Simulation summary

With r²SCAN+rVV10, we obtain for OsF2I2 [Cmmm, orthorhombic] a formation energy from the elements of -1.11 eV/atom.

Calculations on Pb2SnZnTe4 [C2/m] with SevenNet-l3i5 (machine-learned potential) yield a formation energy from the elements of -0.30 eV/atom.

Calculations on Ca3Lu3As2PS3 [Cm, monoclinic] with PET-MAD-S 1.6 (machine-learned potential) yield a formation energy from the elements of -2.03 eV/atom.

With LDA, we obtain for Ag3HfRh8 [P3m1] (remark: doubtful: it includes the strain energy of another functional's geometry) a formation energy from the elements of 0.02 eV/atom.

With WC, we obtain for ScAg3As2O8 [C2/m, monoclinic] (remark: doubtful: it includes the strain energy of another functional's geometry) a formation energy from the elements of -1.26 eV/atom.

Calculations on MnZn3Pt12 [Im-3m, cubic] with optB88-vdW (remark: doubtful: it includes the strain energy of another functional's geometry) yield a formation energy from the elements of -0.31 eV/atom.

Calculations on Li2CdSiS3Te [Cm, monoclinic] with PBEsol+D3(BJ) (remark: doubtful: it includes the strain energy of another functional's geometry) yield a formation energy from the elements of -0.90 eV/atom.

With GGA-PBEsol, we obtain for Al4B3P7 [Imm2, orthorhombic] a formation energy from the elements of -0.31 eV/atom.

With HSE, we obtain for PbS [I4/mmm] (remark: doubtful: it includes the strain energy of another functional's geometry) a formation energy from the elements of -0.54 eV/atom. When PbS (Fm-3m) is measured, the formation enthalpy is -100.4 kJ/mol (298 K).

With BEEF-vdW, we obtain for Ti2V4MoWSi4 [Cm] (remark: doubtful: it includes the strain energy of another functional's geometry) a formation energy from the elements of -0.24 eV/atom.

With PET-MAD-S 1.6 (machine-learned potential), we obtain for Cs2PdH6 [Fm-3m] a formation energy from the elements of -0.25 eV/atom.

With PET-OMat-S (machine-learned potential), we obtain for LaY2ScP4 [Imma] (Imma order with 46% unlike pairs) a formation energy from the elements of -1.54 eV/atom.

With BEEF-vdW, we obtain for Co2GaGe [Fm-3m] a formation energy from the elements of -0.14 eV/atom.

With GGA-PBEsol, we obtain for Ni2AuIn [P4/mmm] a formation energy from the elements of -0.13 eV/atom.

With SevenNet-l3i5 (machine-learned potential), we obtain for Mn2Hg2S3Te [Pmmm] (remark: not the ground state) a formation energy from the elements of -0.11 eV/atom.

Calculations on Mo4TiSe8Te2 [P3m1, trigonal] with PET-MAD-S 1.6 (machine-learned potential) (remark: doubtful: it includes the strain energy of another functional's geometry) yield a formation energy from the elements of -0.58 eV/atom.

Calculations on Pd2AuSn [Pmmm, orthorhombic] with TPSS (remark: doubtful: it includes the strain energy of another functional's geometry) yield a formation energy from the elements of -0.38 eV/atom.

With HSE, we obtain for Hf2FeSi [I-4m2, tetragonal] (remark: doubtful: the cells may be in different spin or electronic states, so their differences needn't come from the stated change) a formation energy from the elements of -0.23 eV/atom.

Calculations on Ga3Ge2 [R-3m, rhombohedral] with HSE (remark: doubtful: it relaxed to a cell whose proportions differ from the given one's by over 8%) yield a formation energy from the elements of 0.19 eV/atom.

Calculations on Zr2Ni3 [Cmce, orthorhombic] with OFR2 yield a formation energy from the elements of -0.40 eV/atom.

With GGA-PBEsol, we obtain for V5MoC4 [P4/m] a formation energy from the elements of -0.35 eV/atom.

With RPA@r²SCAN, we obtain for NiVGe [I4/mmm, tetragonal] a formation energy from the elements of -0.20 eV/atom.

With r²SCAN-L, we obtain for ordered PbI1.5Br0.5 [P-3m1, trigonal] a formation energy from the elements of -0.75 eV/atom.

Calculations on CaO2 [Pa-3, cubic] with GGA-PBEsol yield a formation energy from the elements of -2.04 eV/atom. When CaO2 (I4/mmm) is measured, the formation enthalpy is -661 kJ/mol (298 K).

Calculations on Ir2HgGa [Pm-3m, cubic] with r²SCAN yield a formation energy from the elements of 0.10 eV/atom.

Calculations on Sc2MnAgC [P4/mmm, tetragonal] with r²SCAN (remark: not the ground state; doubtful) yield a formation energy from the elements of -0.44 eV/atom.

With r²SCAN, we obtain for CsTcF6 [R-3m, rhombohedral] a formation energy from the elements of -2.49 eV/atom.

Calculations on Ga6BN2As5 [Cm, monoclinic] with GGA-PBEsol yield a formation energy from the elements of -0.16 eV/atom.

With GGA-PBEsol, we obtain for LaZnSn2 [P2_1/m, monoclinic] a formation energy from the elements of -0.50 eV/atom.

Calculations on AuTlBr4 [C2/m, monoclinic] with rev-vdW-DF2 yield a formation energy from the elements of -0.62 eV/atom.

With GGA-PBEsol, we obtain for MgY2Ag [P4mm, tetragonal] a formation energy from the elements of -0.14 eV/atom.

With HSE, we obtain for SnReS4 [C2/m, monoclinic] (remark: doubtful: it includes the strain energy of another functional's geometry) a formation energy from the elements of -0.34 eV/atom.